r2SCAN gives the (110) face of LiInO$_2$ (#141) (slab thickness = 7.7 Å) an ionization energy of 5.40 eV.
LDA predicts that a sheet of NbOI$_2$ (#5) (2L) (remark: doubtful) has an ionization energy of 5.13 eV.
PBE gives the (010) face of ordered In$_{0.25}$Al$_{0.75}$As (#8) (slab thickness = 10.2 Å) an ionization energy of 5.12 eV.
PBE+D3(BJ) gives the (100) face of Ga$_2$InPAs$_2$ (#119) (slab thickness = 6.1 Å) an ionization energy of 4.79 eV.